Ge<sub>3</sub>Si [C2/m], +1% uniaxial deformation along [100] by r²SCAN → V/N 22.2 Å³/atom
Ti4FeRh [P4/mmm] by PET-OMat-S (machine-learned potential) → bulk modulus 151 GPa
Ti<sub>2</sub>RuGe<sub>2</sub> [P4/mbm] by HSE06 → calculated band-gap energy 0.00 eV
CsCuAs [C2/m], -1.5% biaxial strain in the (100) plane, other dimensions held by HSE06 → calculated band-gap energy 0.00 eV